Simulation summary

crystal & symmetry & system & method & calculated min. direct gap [eV] \\
\hline
hafnium tin oxide (HfSn3O8) & P2/m & same cell size and shape as HfTi3O8 & PBEsol+U & 2.677 \\